Simulation summary

[PW91] La2ScAlO6 (space group R-3, No. 148) (remark: doubtful: it includes the strain energy of another functional's geometry): energy of mixing from LaAlO3 and LaScO3 in the R-3c structure = 6.492 meV/atom